crystal  system  method  remark  oxygen 1s core-level binding energy minus its mean value in the film without defects [eV]
InGaZnO4 in a low-density amorphous state at 5.24 g/cm³  O atom (neighbours Zn at 2.08 Å (which has 4 O), In at 2.16 Å (5 O), In at 2.17 Å (3 O), In at 2.28 Å (6 O); 3.81 Å from the defect) at an O vacancy holding one H (charge -1; as H on metal; the missing O was bonded to 2 In, 1 Ga and 1 Zn; nearest metals Zn at 1.8 Å, Ga at 1.9 Å, In at 2.0 Å, In at 2.6 Å and In at 3.8 Å)  LAK ΔSCF on r2SCAN geometries  not checked against measurements; a learned potential made the glass; it may ionize in a larger cell; metals trap two of the electrons, and in HSE06 such forms are almost never as stable as charge +1; without the cell's charged background, about 0.2 eV higher per unit of positive charge  -0.87